Simulation summary

tetragonal Sr$_3$Ti$_2$HfO$_9$ (#123) was studied in DFT (PBE), where its harmonic mean of the directional hole effective masses equals 1.443 m_e. Cs$_2$AgBiBr$_6$ double perovskite (-1.5% uniaxial deformation along [111]) was studied in DFT (PBEsol), where its harmonic mean of the directional hole effective masses equals 0.345 m_e, its total energy per atom referenced to zero strain equals 0.510 meV/atom and its uniaxial stress (tension positive) equals -0.302 GPa. Within DFT (PBEsol), LiSrHfBiO6 (F-43m) (remark: doubtful) is found to have a harmonic mean of the directional hole effective masses of 1.401 m_e. GeTi3O8 (P312) (-4.5% uniaxial strain along [0001]) was studied in DFT-LDA (remark: doubtful), where its harmonic mean of the directional hole effective masses equals 2.575 m_e. Al2SiO5 (Pnma) (on the lattice of Ga2SiO5) was studied in PBE+D4, where its harmonic mean of the directional hole effective masses equals 2.542 m_e. Within r2SCAN meta-GGA, rhombohedral MgTiO$_3$ (#160) is found to have a harmonic mean of the directional hole effective masses of 1.458 m_e. Within DFT (PBE), MgZn3Se4 (Cm) is found to have a harmonic mean of the directional hole effective masses of 0.322 m_e. Within DFT (PBE), a freestanding sheet of ordered WSe$_{1.5}$S$_{0.5}$ is found to have a harmonic mean of the directional hole effective masses of 0.436 m_e. trigonal La$_3$YO$_6$ (#156) (under uniaxial strain of -3% in the [1-100] direction, other dimensions fixed) was studied in revPBE (remark: doubtful), where its harmonic mean of the directional hole effective masses equals 2.215 m_e. Pb3HfTi2O9 (P4mm) was studied in PBE+U, where its harmonic mean of the directional hole effective masses equals 0.585 m_e. trigonal K$_3$Cl$_2$Br (#164) ((0001) biaxial strain, ε = +1%) was studied in DFT (PBE), where its harmonic mean of the directional hole effective masses equals 1.409 m_e. monoclinic ZrGeSi$_2$O$_8$ (#10) ((100) biaxial strain, ε = +2%) was studied in DFT-LDA, where its harmonic mean of the directional hole effective masses equals 1.864 m_e.